According to HSE06+rVV10 on r²SCAN+rVV10 geometries, Sb adatom on a free-standing 1T-PtS2 monolayer with a nearest-neighbour S divacancy across the layer, one vacancy in the top and one in the bottom face (remark: not checked against measurements; the empty opening is metastable; leaving the opening costs more) has a barrier to pass through the sheet from where it lands of 1.73 eV.

According to rev-vdW-DF2 on r²SCAN+rVV10 geometries, one Co atom on free-standing pristine monolayer 1T-PtSe2 (remark: not checked against measurements) has a barrier to pass through the sheet from where it lands of 0.72 eV and a barrier to pass through the sheet from its deepest site of 0.95 eV.

According to r²SCAN+rVV10, one Cu atom on a perfect hexagonal SiO2 bilayer sheet without a substrate (remark: not checked against measurements; a trap on the path costs more to leave) has a barrier to pass through the sheet from where it lands of 0.13 eV.

According to rev-vdW-DF2 on r²SCAN+rVV10 geometries, one In atom on free-standing monolayer 1H-MoS2 with Nb in place of one Mo (remark: not checked against measurements) has a barrier to pass through the sheet from where it lands of 8.11 eV.

At the HSE06+rVV10 on r²SCAN+rVV10 geometries level, one Cd atom on free-standing monolayer h-BN with a single N vacancy (remark: not checked against measurements) shows a barrier to pass through the sheet from where it lands (from above) of 4.92 eV and a barrier to pass through the sheet from where it lands (from below) of 4.92 eV.

At the HSE06+rVV10 on r²SCAN+rVV10 geometries level, single K adatom on a free-standing pristine GaS monolayer (remark: not checked against measurements) shows a barrier to pass through the sheet from where it lands of 4.04 eV.

At the RPBE on r²SCAN+rVV10 geometries level, single Nb adatom on a free-standing pristine 1T-TiS2 monolayer (remark: not checked against measurements; a trap on the path costs more to leave) shows a barrier to pass through the sheet from where it lands of 1.12 eV.

At the rev-vdW-DF2 on r²SCAN+rVV10 geometries level, single Cu atom on freestanding InSe monolayer with one Se vacancy in the top Se layer (remark: not checked against measurements; a trap on the path costs more to leave; from below, a trap on the path costs more to leave; leaving the opening costs more) shows a barrier to pass through the sheet from where it lands (from above) of 0.64 eV and a barrier to pass through the sheet from where it lands (from below) of 0.43 eV.

At the r²SCAN+rVV10 level, one Ir adatom on free-standing graphene with a H-saturated four-atom hole (one C and its three neighbours removed), one H per each of 6 edge atoms (remark: not checked against measurements; a trap on the path costs more to leave; leaving the opening costs more) shows a barrier to pass through the sheet from where it lands of 1.36 eV.

According to HSE06+rVV10 on r²SCAN+rVV10 geometries, single Cr adatom on a free-standing pristine 1T-PtSe2 monolayer (remark: not checked against measurements; may not be converged; a trap on the path costs more to leave; assumes that the spin changes freely) has a barrier to pass through the sheet from where it lands of 1.19 eV.

At the r²SCAN+rVV10 level, a single Ni atom on unsupported pristine trigonal-prismatic (1H) monolayer MoS2 at 2% equibiaxial tensile strain (remark: not checked against measurements) shows a barrier to pass through the sheet from where it lands of 2.73 eV.

At the r²SCAN+rVV10 level, one gold atom on an unsupported 1H-WSe2 monolayer with two neighbouring columns of selenium removed (remark: not checked against measurements; leaving the opening costs more) shows a barrier to pass through the sheet from where it lands of 1.11 eV.

According to RPBE on r²SCAN+rVV10 geometries, one In atom on free-standing graphene with a six-atom hole (one ring) whose 6 rim atoms are replaced by O (remark: not checked against measurements; leaving the opening costs more) has a barrier to pass through the sheet from where it lands of 0.04 eV.

According to rev-vdW-DF2 on r²SCAN+rVV10 geometries, one Ga atom on free-standing pristine monolayer 1H-WSe2 (remark: not checked against measurements) has a barrier to pass through the sheet from where it lands of 3.72 eV.

At the r²SCAN+rVV10 level, Li adatom on a free-standing 1T-SnS2 monolayer with a nearest-neighbour S divacancy across the layer, one vacancy in the top and one in the bottom face (remark: not checked against measurements) shows a barrier to pass through the sheet from where it lands of 1.31 eV.

At the RPBE on r²SCAN+rVV10 geometries level, one Sn atom on suspended single-layer 1H-WS2 with a pair of neighbouring V_S in the upper face (remark: not checked against measurements; assumes that the spin changes freely) shows a barrier to pass through the sheet from where it lands (from above) of 5.58 eV and a barrier to pass through the sheet from where it lands (from below) of 4.14 eV.